{"compound": "gas-phase reaction e + IrO(OH) → Ir(OH) + O⁺ + 2e", "method": "CCSD(T)//ωB97X-D3(BJ)", "remark": "not checked against measurements; some of this molecule's thresholds have a large triples correction; includes a large, rough spin-orbit shift", "thermochemical onset at 0 K [eV]": 19.56}
{"compound": "amorphous fluorinated silicon oxide (SiOF) with 7 at.% fluorine (simulation cell Si36F8O68)", "system": "one NH3 molecule, at one cell's limiting aperture, a ring window of 8 Si and 8 O atoms, centered 2.28 Å from the closest atom of the undeformed glass, nearest contact H–O 2.07 Å", "method": "r2SCAN+rVV10", "remark": "not checked against measurements; the glass is a bond-switching model", "permeation barrier (highest point on the lowest-barrier path through the glass, relative to the free gas) [eV]": 0.09, "diffusion energy barrier ΔE_diff (top of the easiest pathway through the glass, with the lowest-energy site as zero) [eV]": 0.72, "ZPVE contribution to the permeation energy barrier [eV]": 0.09}
{"compound": "F atom elimination from C2F3Cl upon gas-phase electron capture to leave the CFClCF⁻ anion", "system": "parent molecule: chlorotrifluoroethylene", "method": "B2GP-PLYP-D3(BJ)//ωB97X-D3(BJ)", "remark": "not checked against measurements", "thermochemical onset at 0 K [eV]": 2.89}
{"compound": "sapphire (aluminum oxide)", "system": "V_O-mediated F_O diffusion, path: the lowest for long-range travel, charge +1", "method": "DFT-r2SCAN", "remark": "a rival form or path lies close; a doubtful electronic state; not checked against measurements", "ΔVm (> 0 if the migration barrier rises under compression) [Å3]": 2.9, "strain derivative of the migration barrier for biaxial strain in the (001) plane (tensile positive) [meV/%]": -174, "smallest signed change in migration barrier per unit tensile strain over all orientations, uniaxial stress along [100] [meV/%]": -76, "maximum strain derivative of the migration barrier over orientations, uniaxial stress along [100] (tensile strain positive) [meV/%]": -33}